harmonic transition-state theory on optB88-vdW//rev-vdW-DF2 gives the reaction HI* → H* + I* on Ru(0001) precovered with 6.9 Cl per nm² (1.02 nm² cell) (remark: the same calculation in rev-vdW-DF2 missed its lab check on clean surfaces' barriers) a log10(k<sub>f</sub>/s⁻¹) at 200 °C of 11.4, a log10(k<sub>f</sub>/s⁻¹) at 300 °C of 11.7, a log10(k<sub>f</sub>/s⁻¹) at 400 °C of 12.0 and a log₁₀(k_−1/s⁻¹), reverse step, per site with θ = 1 for each reacting adsorbate, T = 300 °C of 2.3.

harmonic transition-state theory on r2SCAN+rVV10//rev-vdW-DF2 gives the reaction Al(acac)(CH3)2* → Al(acac)(CH3)* + CH3* on Al/Ru-terminated RuAl(110) (acac: acetylacetonate) (remark: the same calculation in rev-vdW-DF2 missed its lab check on barriers; the slab's lower magnetic state isn't used) a log10(k<sub>f</sub>/s⁻¹) at 200 °C of 12.0, a log10(k<sub>f</sub>/s⁻¹) at 300 °C of 12.1, a log10(k<sub>f</sub>/s⁻¹) at 400 °C of 12.1, a log₁₀(k_−1/s⁻¹), reverse step, per site with θ = 1 for each reacting adsorbate, T = 300 °C of 9.3 and a log10 of the reactive sticking probability at 300 °C of 0.0.

harmonic transition-state theory on optB88-vdW//rev-vdW-DF2 predicts that the reaction H2* → 2 H* on Al-terminated γ-TiAl(110) precovered with 13.9 N per nm² (supercell area of 1.37 nm²) (remark: the same calculation in rev-vdW-DF2 missed its lab check on clean surfaces' barriers; the surface itself rearranges; the layer rearranges into a lower form than its reference; an adsorbed state may be short-lived; the layer has a lower arrangement that the search missed; counts from the reactant's rearranged layer; the top may be too high, as its layer is in a higher form than the reactant's; may include a further rebuilding of the surface; a lower path may have been missed) has a log10(k<sub>f</sub>/s⁻¹) at 200 °C of 7.3, a log10(k<sub>f</sub>/s⁻¹) at 300 °C of 8.2 and a log10(k<sub>f</sub>/s⁻¹) at 400 °C of 8.8.

harmonic transition-state theory on RPBE//rev-vdW-DF2 gives the step Al(CH<sub>3</sub>)<sub>2</sub>Cl* + ZrCl<sub>4</sub>* → Al(CH<sub>3</sub>)<sub>2</sub>Cl<sub>2</sub>* + ZrCl<sub>3</sub>* on ZrAl<sub>3</sub>(110) (D0_23 structure, Al-terminated) (remark: the saddle is only one stage's, and another may be higher; DFT didn't follow the whole path) a log10 k<sub>fwd</sub> (s⁻¹ per site, unit coverages) at 200 °C of 2.7, a log10 k<sub>fwd</sub> (s⁻¹ per site, unit coverages) at 300 °C of 4.7, a log10 k<sub>fwd</sub> (s⁻¹ per site, unit coverages) at 400 °C of 6.1 and a log₁₀(k_−1/s⁻¹), reverse step, per site with θ = 1 for each reacting adsorbate, T = 300 °C of 7.7.

harmonic transition-state theory on RPBE//rev-vdW-DF2 gives the reaction SiHCl2* → SiCl2* + H* on Si-terminated HfSi(210) (axes b < c < a) a log10(k<sub>f</sub>/s⁻¹) at 200 °C of 8.5, a log10(k<sub>f</sub>/s⁻¹) at 300 °C of 9.3, a log10(k<sub>f</sub>/s⁻¹) at 400 °C of 9.9 and a log₁₀(k_−1/s⁻¹), reverse step, per site with θ = 1 for each reacting adsorbate, T = 300 °C of 11.5.

harmonic transition-state theory on RPBE//rev-vdW-DF2 predicts that bond scission in adsorbed CH<sub>3</sub>C(CH<sub>2</sub>)NCH<sub>2</sub> yielding CH<sub>3</sub>C(CH<sub>2</sub>)NCH* + H* on the Ni/Si termination of NiSi(010) (Miller indices for b < a < c) has a log10(k<sub>f</sub>/s⁻¹) at 200 °C of -2.6, a log10(k<sub>f</sub>/s⁻¹) at 300 °C of 0.2, a log10(k<sub>f</sub>/s⁻¹) at 400 °C of 2.1, a log₁₀(k_−1/s⁻¹), reverse step, per site with θ = 1 for each reacting adsorbate, T = 300 °C of 5.3 and a log10 of the reactive sticking probability at 300 °C of -1.0.

harmonic transition-state theory on RPBE//rev-vdW-DF2 predicts that the reaction Al(N(CH3)2)2(Me-amd)* → Al(N(CH3)2)(Me-amd)* + N(CH3)2* on Al-terminated Ni2Al3(10-11) (Me-amd: N,N'-dimethylacetamidinate) (remark: the barrier may be far too high, as the path may not begin at the reactant's lowest pose) has a log10(k<sub>f</sub>/s⁻¹) at 200 °C of 11.7, a log10(k<sub>f</sub>/s⁻¹) at 300 °C of 12.4, a log10(k<sub>f</sub>/s⁻¹) at 400 °C of 12.8, a log₁₀(k_−1/s⁻¹), reverse step, per site with θ = 1 for each reacting adsorbate, T = 300 °C of 3.5 and a log10 of the reactive sticking probability at 300 °C of -4.4.

harmonic transition-state theory on rev-vdW-DF2 gives the step RhF<sub>6</sub>* + H* → RhF<sub>5</sub>* + HF* on Rh(111) with a preadsorbed H coverage of 9.9 nm⁻² (supercell area of 1.01 nm²) (remark: this method missed its lab check on clean surfaces' barriers; the barrier may be too low, as DFT didn't follow the whole path; DFT didn't follow the whole path; may be too fast, as any rise to the separated fragments isn't counted) a log10 k<sub>fwd</sub> (s⁻¹ per site, unit coverages) at 200 °C of 5.1, a log10 k<sub>fwd</sub> (s⁻¹ per site, unit coverages) at 300 °C of 6.6 and a log10 k<sub>fwd</sub> (s⁻¹ per site, unit coverages) at 400 °C of 7.6.

harmonic transition-state theory on optB88-vdW//rev-vdW-DF2 gives surface reaction SiH<sub>3</sub>N(CH<sub>3</sub>)<sub>2</sub>* → N(CH<sub>3</sub>)<sub>2</sub>* + SiH<sub>3</sub>* over Si-terminated tetragonal WSi<sub>2</sub>(112) pre-covered by 18.5 W atoms per square nanometre (supercell area of 1.24 nm²) (remark: the same calculation in rev-vdW-DF2 missed its lab check on clean surfaces' barriers; a pose with a barely broken bond is lower; an adsorbed state may be short-lived; it may split as it lands; the barrier may be too high, as the path starts above the reactants' lowest state; the layer is metastable; may be too fast, as any rise to the separated fragments isn't counted; further bonds break past the saddle) a log10(k<sub>f</sub>/s⁻¹) at 200 °C of 1.6, a log10(k<sub>f</sub>/s⁻¹) at 300 °C of 3.5 and a log10(k<sub>f</sub>/s⁻¹) at 400 °C of 4.9.

harmonic transition-state theory on r2SCAN+rVV10//rev-vdW-DF2 predicts that the reaction Co(tmeda)Cl2* → Co(CH3N(CH3)CH2CHN(CH3)CH3)Cl2* + H* on Si-terminated CoSi2(111) precovered with 6.1 I per nm² (1.49 nm² cell, tmeda: tetramethylethylenediamine) (remark: the same calculation in rev-vdW-DF2 missed its lab check on clean surfaces' barriers; an adsorbed state may be short-lived; the barrier may be too high, as the path starts above the reactants' lowest state; the layer rearranges into a higher form than its reference, and a lower one may exist; the search may have missed a lower arrangement of the layer; may be too fast, as any rise to the separated fragments isn't counted) has a log10(k<sub>f</sub>/s⁻¹) at 200 °C of -8.9, a log10(k<sub>f</sub>/s⁻¹) at 300 °C of -5.0 and a log10(k<sub>f</sub>/s⁻¹) at 400 °C of -2.3.

harmonic transition-state theory on optB88-vdW//rev-vdW-DF2 gives the reaction Al(C2H5)2(acac)* → Al(C2H5)(acac)* + C2H5* on Al-terminated NiAl(100) (acac: acetylacetonate) (remark: the same calculation in rev-vdW-DF2 missed its lab check on barriers) a log10(k<sub>f</sub>/s⁻¹) at 200 °C of 8.0, a log10(k<sub>f</sub>/s⁻¹) at 300 °C of 8.7, a log10(k<sub>f</sub>/s⁻¹) at 400 °C of 9.1, a log₁₀(k_−1/s⁻¹), reverse step, per site with θ = 1 for each reacting adsorbate, T = 300 °C of 1.1 and a log10 of the reactive sticking probability at 300 °C of 0.0.

harmonic transition-state theory on RPBE//rev-vdW-DF2 gives CH<sub>3</sub>NH<sub>2</sub>* → CH<sub>3</sub>NH* + H* on Pt(111) a log10(k<sub>f</sub>/s⁻¹) at 200 °C of 0.9, a log10(k<sub>f</sub>/s⁻¹) at 300 °C of 3.0, a log10(k<sub>f</sub>/s⁻¹) at 400 °C of 4.6, a log₁₀(k_−1/s⁻¹), reverse step, per site with θ = 1 for each reacting adsorbate, T = 300 °C of 8.6 and a log10 of the reactive sticking probability at 300 °C of -8.8.

harmonic transition-state theory on RPBE//rev-vdW-DF2 predicts that the splitting of surface-bound CH<sub>3</sub>CHC into surface-bound CH<sub>2</sub>CHC and one hydrogen adatom on the silicon/titanium-terminated (131) face of C54 TiSi<sub>2</sub> (a-axis shortest, c-axis longest) has a log10(k<sub>f</sub>/s⁻¹) at 200 °C of 8.4, a log10(k<sub>f</sub>/s⁻¹) at 300 °C of 9.2, a log10(k<sub>f</sub>/s⁻¹) at 400 °C of 9.7 and a log₁₀(k_−1/s⁻¹), reverse step, per site with θ = 1 for each reacting adsorbate, T = 300 °C of 10.7.

harmonic transition-state theory on RPBE//rev-vdW-DF2 predicts that the reaction CH3CH2CH2CH2* → CH3CH2CH2CH* + H* on Si-terminated ZrSi2(021) (axes c < a < b) has a log10(k<sub>f</sub>/s⁻¹) at 200 °C of 3.4, a log10(k<sub>f</sub>/s⁻¹) at 300 °C of 5.1, a log10(k<sub>f</sub>/s⁻¹) at 400 °C of 6.3 and a log₁₀(k_−1/s⁻¹), reverse step, per site with θ = 1 for each reacting adsorbate, T = 300 °C of 6.8.

harmonic transition-state theory on rev-vdW-DF2 gives the dissociation of adsorbed CCCHCCC into adsorbed CCHCC and C2 on mixed Al/Ir-terminated IrAl(110) precovered with 15.6 aluminum atoms per nm² (supercell area of 1.02 nm²) (remark: this method missed its lab check on clean surfaces' barriers; the surface itself rearranges; an adsorbed state may be short-lived; the barrier may be too high, as the path starts above the reactants' lowest state) a log10(k<sub>f</sub>/s⁻¹) at 200 °C of -6.2, a log10(k<sub>f</sub>/s⁻¹) at 300 °C of -2.8, a log10(k<sub>f</sub>/s⁻¹) at 400 °C of -0.3 and a log₁₀(k_−1/s⁻¹), reverse step, per site with θ = 1 for each reacting adsorbate, T = 300 °C of 0.7.

harmonic transition-state theory on optB88-vdW//rev-vdW-DF2 predicts that the reaction Ir(C2H4)2(Cp)* → Ir(cyclo[CCHCHCHCH])(C2H4)2* + H* on Ir(211) precovered with 7.7 O per nm² (1.82 nm² cell) (remark: the same calculation in rev-vdW-DF2 missed its lab check on clean surfaces' barriers; may be too fast, as any rise to the separated fragments isn't counted) has a log10(k<sub>f</sub>/s⁻¹) at 200 °C of 4.1, a log10(k<sub>f</sub>/s⁻¹) at 300 °C of 5.6 and a log10(k<sub>f</sub>/s⁻¹) at 400 °C of 6.6.

harmonic transition-state theory on optB88-vdW//rev-vdW-DF2 gives the reaction Hf(cyclo[CCHCHCHCH])(Cp)* → Hf(Cp)* + cyclo[CCHCHCHCH]* on Hf/N-terminated HfN(100) (remark: the same calculation in rev-vdW-DF2 missed its lab check on barriers; DFT didn't follow the whole path) a log10(k<sub>f</sub>/s⁻¹) at 200 °C of -4.8, a log10(k<sub>f</sub>/s⁻¹) at 300 °C of -1.8, a log10(k<sub>f</sub>/s⁻¹) at 400 °C of 0.4 and a log₁₀(k_−1/s⁻¹), reverse step, per site with θ = 1 for each reacting adsorbate, T = 300 °C of 8.0.

harmonic transition-state theory on r2SCAN+rVV10//rev-vdW-DF2 predicts that the reaction Cu(C2H5)* → Cu* + C2H5* on Al/Cu-terminated θ-CuAl2(101) (remark: the same calculation in rev-vdW-DF2 missed its lab check on barriers) has a log10(k<sub>f</sub>/s⁻¹) at 200 °C of 11.9, a log10(k<sub>f</sub>/s⁻¹) at 300 °C of 12.0, a log10(k<sub>f</sub>/s⁻¹) at 400 °C of 12.1 and a log₁₀(k_−1/s⁻¹), reverse step, per site with θ = 1 for each reacting adsorbate, T = 300 °C of 9.9.

harmonic transition-state theory on RPBE//rev-vdW-DF2 predicts that CH<sub>3</sub>CHCHC* → CH<sub>2</sub>CHCHC* + H* on the Si-terminated (10-11) surface of hexagonal MoSi<sub>2</sub> has a log10(k<sub>f</sub>/s⁻¹) at 200 °C of 0.5, a log10(k<sub>f</sub>/s⁻¹) at 300 °C of 2.7, a log10(k<sub>f</sub>/s⁻¹) at 400 °C of 4.2 and a log₁₀(k_−1/s⁻¹), reverse step, per site with θ = 1 for each reacting adsorbate, T = 300 °C of 2.6.

harmonic transition-state theory on r2SCAN+rVV10//rev-vdW-DF2 predicts that the reaction MoO2Cl2* + H* → MoO2Cl* + HCl* on Si-terminated Mo3Si(110) precovered with 14.8 H per nm² (1.35 nm² cell) (remark: the same calculation in rev-vdW-DF2 missed its lab check on clean surfaces' barriers; the layer rearranges into a higher form than its reference, and a lower one may exist; an adsorbed state may be short-lived; may be too fast, as any rise to the separated fragments isn't counted) has a log10 k<sub>fwd</sub> (s⁻¹ per site, unit coverages) at 200 °C of 3.5, a log10 k<sub>fwd</sub> (s⁻¹ per site, unit coverages) at 300 °C of 5.4 and a log10 k<sub>fwd</sub> (s⁻¹ per site, unit coverages) at 400 °C of 6.7.

harmonic transition-state theory on rev-vdW-DF2 predicts that the reaction SiH2Cl2* → SiH2Cl* + Cl* on Si-terminated MnP-type RhSi(011) (axes b < a < c) precovered with 4.4 CH2CHCH2 per nm² (supercell area of 1.58 nm²) (remark: this method missed its lab check on clean surfaces' barriers; the barrier may be too high, as the path starts above the reactants' lowest state; the layer rearranges into a higher form than its reference, and a lower one may exist) has a log10(k<sub>f</sub>/s⁻¹) at 200 °C of -14.4, a log10(k<sub>f</sub>/s⁻¹) at 300 °C of -9.9, a log10(k<sub>f</sub>/s⁻¹) at 400 °C of -6.8 and a base-10 logarithm of the reaction probability per incident gas molecule at 300 °C, if not blocked by the layer of -22.8.

harmonic transition-state theory on rev-vdW-DF2 gives the reaction Si2H6* + Cl* → SiH3SiH2* + HCl* on Ru/Si-terminated CsCl-type RuSi(110) precovered with 7.2 Cl per nm² (supercell area of 0.97 nm²) (remark: this method missed its lab check on clean surfaces' barriers; the surface itself rearranges; the layer rearranges into a higher form than its reference, and a lower one may exist; the barrier may be far too high, as the path may not begin at the reactant's lowest pose) a log10 k<sub>fwd</sub> (s⁻¹ per site, unit coverages) at 200 °C of -0.9, a log10 k<sub>fwd</sub> (s⁻¹ per site, unit coverages) at 300 °C of 1.8 and a log10 k<sub>fwd</sub> (s⁻¹ per site, unit coverages) at 400 °C of 3.7.

harmonic transition-state theory on r2SCAN+rVV10//rev-vdW-DF2 predicts that CH<sub>3</sub>NC(CH<sub>3</sub>)NCH<sub>2</sub>O* → CH<sub>3</sub>NC(CH<sub>3</sub>)NCH<sub>2</sub>* + O* on Cu(111) (remark: the same calculation in rev-vdW-DF2 missed its lab check on barriers) has a log10(k<sub>f</sub>/s⁻¹) at 200 °C of 2.2, a log10(k<sub>f</sub>/s⁻¹) at 300 °C of 4.0, a log10(k<sub>f</sub>/s⁻¹) at 400 °C of 5.4 and a log₁₀(k_−1/s⁻¹), reverse step, per site with θ = 1 for each reacting adsorbate, T = 300 °C of 8.7.

harmonic transition-state theory on optB88-vdW//rev-vdW-DF2 gives CF<sub>4</sub>* → CF<sub>3</sub>* + F* on Co(0001) (remark: the same calculation in rev-vdW-DF2 missed its lab check on barriers) a log10(k<sub>f</sub>/s⁻¹) at 200 °C of -1.8, a log10(k<sub>f</sub>/s⁻¹) at 300 °C of 0.9, a log10(k<sub>f</sub>/s⁻¹) at 400 °C of 2.7, a log₁₀(k_−1/s⁻¹), reverse step, per site with θ = 1 for each reacting adsorbate, T = 300 °C of -4.2 and a log10 of the reactive sticking probability at 300 °C of -12.1.